We ran r2SCAN+rVV10 on the band of the Si-N stretch of N bonded to two C and Si (mixed with the skeletal bend at Si bonded to two C, N and O; skeletal bend at N bonded to two C and Si; one mode per cell) at the reacting site after the step O-H* + SiMe3(NC4H8) → O-SiMe2(NC4H8)* + CH4 on a-SiO$_2$ with 4.1 surface OH sites per nm² (1.5 nm² cell) (remark: one small patch, and a learned potential made the glass; the product may have lower forms) and found that its average length of the bonds undergoing the stretching vibration is 1.765 Å and its bond-projected interatomic force constant in Cartesian coordinates is 15.9 eV/Å².

We ran rev-vdW-DF2 on the band of the Ge-H stretch of GeH bonded to three Si (one mode per cell) at the reacting site before the step Cl* + H* → HCl(g) (at an adatom and the nearest rest atom (Si-Cl and Ge-H)) on otherwise clean Si(111)-2×2 with adatoms (1.5 nm² cell) and found that its average length of the bonds undergoing the stretching vibration is 1.554 Å.

We ran rev-vdW-DF2 on the band of the symmetric C-H stretch of CH3 bonded to N (mixed with the C-H stretch of CH3 bonded to N; 2 modes per cell) at the reacting site after the step N-H* + Mo(NtBu)2(NMe2)2 → N-Mo(NtBu)2(NMe2)* + HNMe2 on β-phase Si$_3$N$_4$ (0001) surface with areal densities of 6.0 NH$_2$/nm² and 6.0 NH/nm² (1.5 nm² cell) (remark: the product may have lower forms) and found that its average length of the bonds undergoing the stretching vibration is 1.111 Å.

We ran r2SCAN+rVV10 on the band of the C-C stretch of CH bonded to two C and Ru (mixed with the bend of CH bonded to two C and Ru; the highest in wavenumber of 4 such; 2 modes per cell) at the reacting site after the step RuCp2 → Ru(C5H5)* + C5H5* on ruthenium(0001) carrying a quarter monolayer of oxygen in hcp hollows, (2×2) (1.0 nm² cell) (remark: the product may have lower forms) and found that its average length of the bonds undergoing the stretching vibration is 1.430 Å, its bond-projected interatomic force constant in Cartesian coordinates is 27.6 eV/Å² and its contribution of the assigned motion to the band is 76 %.